Compound  Symmetry  Method  Result
tetragonal Mn6FePt  P4/mmm  r²SCAN  Mn 3d projected DOS at the Fermi level (states/eV per Mn atom) 0.43; Fe 3d projected DOS at the Fermi level (states/eV per Fe atom) 0.56; Pt 5d projected DOS at the Fermi level (states/eV per Pt atom) 0.093
rhombohedral NaIn2NpBr6  R3  r2SCAN+rVV10  site-resolved magnetic moment (Np) 3.75 μB
tetragonal La2Ir4ZnP3  P-4m2  r²SCAN  Re εr at 633 nm wavelength 7.7; imaginary part of the dielectric function at 633 nm 19
monoclinic CuPd3O8  C2/m  r2SCAN+rVV10  valence-band density-of-states effective mass 2.4 m0; effective valence band density of states (300 K) 9.2e+19 cm⁻³; splitting between the top valence band and the next same-spin band 0.20 eV
trigonal CrMnAs2  P-3m1  r²SCAN  small-sphere absorption in water over the 400–700 nm range 17 μm²/μm³; small-sphere absorption in water over the 700–1350 nm range 7.9 μm²/μm³
cubic Cs2NaPuF6  Fm-3m  r2SCAN+U  unsigned on-site spin magnetic moment (Pu, w/ SOC) 4.21 μB; spin contribution to the total magnetic moment with SOC 4.86 μB per formula unit
SrPd3B  Pm-3m  r²SCAN  cell volume per atom 17 Å³/atom
trigonal SrAu2Te2  P-3m1  r2SCAN+rVV10  gold 5d occupation number per atom 9.7; gold 5d band centre (filled states only, Fermi level at zero) -4.63 eV; tellurium 5s occupation number per atom 1.9; tellurium 5s band centre (filled states only, Fermi level at zero) -11.96 eV; tellurium 5p occupation number per atom 4.8; tellurium 5p band centre (filled states only, Fermi level at zero) -3.31 eV
LaY3Mo4O14  P-1  r2SCAN+U  effective valence band density of states (300 K) 1e+20 cm⁻³; splitting between the top valence band and the next same-spin band 0.14 eV; absolute energy difference between the majority- and minority-spin VBMs 2.04 eV
tetragonal Ra2AuInO4  P4/mmm  HSE  calculated minimum direct energy gap 3.01 eV; calculated band gap with SOC 2.68 eV; calculated direct band gap with SOC 2.84 eV
rhombohedral Sc2Zr2Ir3  R-3m  r²SCAN  absolute value of eQV_zz/h at the zirconium nucleus 29.9 MHz; highest Zr NQR frequency 8.96 MHz
monoclinic Rb3Ca2RhO6  C2/m  r²SCAN  effective valence band density of states (300 K) 6.8e+20 cm⁻³; splitting between the top valence band and the next same-spin band 0.82 eV; absolute energy difference between the majority- and minority-spin VBMs 0.36 eV